First-principles data

Task: estimate the DFT-PBEsol result for O1 Zn1 (F-43m, no. 216) (under +5.4% shear between [001] and [110]).
Answer: minimum optical phonon frequency ω_min at the Γ point (imaginary modes negative) 381.1 cm^-1

Q: What does DFT-PBEsol give for Bi2 Ni3 Sn2 (C2/m, no. 12) (biaxially strained by -1% in the (010) plane)?
A: The first-shell Bi bond distance (max.) is 2.774 angstrom and the perpendicular strain ε⊥ along the (010) normal is 1.035 %.

As measured, ZnS (P63mc) has a band gap of 3.91 eV (2H, 2 K, gap at Gamma).
Task: estimate the PBE0@PBE result for wurtzite ZnS.
Answer: calculated smallest valence-to-conduction band gap at the same k-point 3.946 eV

Task: estimate the MACE-MPA-0 (machine-learned potential) result for Nb1 S8 Sn3 (R-3m, no. 166).
Answer: E_form -0.51 eV/atom

Task: estimate the DFT-PBE result for Mn2 Pd1 Zn1 (P4/mmm, no. 123) (biaxially strained by +0.5% in the (001) plane).
Answer: a 3.180 angstrom, cell length c 5.775 angstrom, mass density 8.010 g/cm3, average distance from each atom to its closest neighbor 2.666 angstrom, minimum first-shell coordination distance d_min of Mn 2.660 angstrom and first-shell Mn bond distance (max.) 3.180 angstrom

Q: What does DFT (LDA) give for Ca2BiBr (P-6m2)?
A: The calculated band gap is 0.00 eV.

Q: What does DFT-PBE give for Nb2 O9 Sr4 (P-3m1, no. 164)?
A: The mean atomic volume is 15.8 Å^3/atom.

Task: estimate the rev-vdW-DF2 result for Cd1 S2 Sn1 (P4mm, no. 99).
Answer: mass density 5.017 g/cm3, average distance from each atom to its closest neighbor 2.644 angstrom, a 5.032 angstrom, cell length c 3.859 angstrom and average nearest-neighbor distance at the 4-coordinate Cd site 2.585 angstrom

Q: What does PBE+D3(BJ) give for ordered W0.25Mo0.75S2 (Pmm2, no. 25)?
A: The E_form is -1.00 eV/atom.

Q: What does PET-OMat-S (machine-learned potential) give for Mo2 N5 Ti3 (R-3m, no. 166)?
A: The elastic stiffness c44 is 156.9 GPa, the polycrystalline Poisson's ratio ν (Hill average) is 0.331, the aggregate compressional wave velocity VP is 8.028 km/s, the S-wave velocity of the polycrystalline material is 4.035 km/s and the Debye characteristic temperature from elastic data is 629.9 K.

Task: estimate the SevenNet-0+D3(BJ) (machine-learned potential) result for Cu2InAlO4 (Imm2) (-0.5% biaxial strain in the (100) plane).
Answer: energy difference ΔE with respect to the unstrained lattice 0.633 meV per atom and average in-plane stress (tensile positive) -1.704 GPa

Task: estimate the WC result for rutile VO2 (P4_2/mnm, no. 136) (FM).
Answer: magnetic moment 0.33 μB/atom

Task: estimate the PET-OMAD-S+D3(BJ) (machine-learned potential) result for As2 Ga7 P4 Sb1 (R3m, no. 160) (uniaxial strain ∥ [0001]: +1.5%).
Answer: energy difference ΔE with respect to the unstrained lattice 1.972 meV per atom and uniaxial tensile stress (negative in compression) 1.948 GPa

Task: estimate the PET-MAD-S 1.6 (machine-learned potential) result for Hf4WN5 (I4/mmm).
Answer: minimum optical phonon frequency ω_min at the Γ point (imaginary modes negative) -125.9 cm^-1

Q: What does GW (G₀W₀@PBE) give for ordered BeTe0.5S0.5 (P-4m2, no. 115)?
A: The calculated smallest valence-to-conduction band gap at the same k-point is 2.691 eV.

Task: estimate the DFT (LDA) result for Au1 Cu1 Ni4 Sn2 (R-3m, no. 166).
Answer: mean atomic volume 13.2 Å^3/atom

Task: estimate the PET-MAD-S 1.6 (machine-learned potential) result for Pt1 S8 Ti3 (R-3m, no. 166).
Answer: minimum optical phonon frequency ω_min at the Γ point (imaginary modes negative) -55.81 cm^-1

Q: What does DFT-PBEsol give for Bi1 Na1 (P4/mmm, no. 123)?
A: The minimum optical phonon frequency ω_min at the Γ point (imaginary modes negative) is 103.8 cm^-1.

Task: estimate the DFT-r2SCAN result for BaSrHf2O6 (P4/mmm) (+2.25% shear strain between [001] and [110]) (remark: doubtful).
Answer: mh* (harmonic average over directions) 1.258 m_e

Task: estimate the DFT (LDA) result for BaLaTi2O6 (Fm-3m) (+2.25% shear strain between [001] and [110]).
Answer: average distance from each atom to its closest neighbor 2.108 angstrom, minimum first-shell coordination distance d_min of La 2.738 angstrom and first-shell La bond distance (max.) 2.782 angstrom

Task: estimate the DFT-HSE06 result for ordered Zr0.5Ti0.5I4 (C2, no. 5) (biaxially strained by -1.5% in the (100) plane, cell otherwise fixed).
Answer: calculated band gap 1.92 eV

Q: What does DFT-PBEsol give for Pd1 Pt3 Si4 (Pm, no. 6)?
A: The mean atomic volume is 14.8 Å^3/atom.

Q: What does HSE06@PBE give for HfZrSi2O8 (I-4m2)?
A: The calculated band gap is 6.97 eV.

Task: estimate the DFT-r2SCAN result for Ge3 La1 Rh1 (I4mm, no. 107) (biaxially strained by +1% in the (001) plane).
Answer: mean atomic volume 20.1 Å^3/atom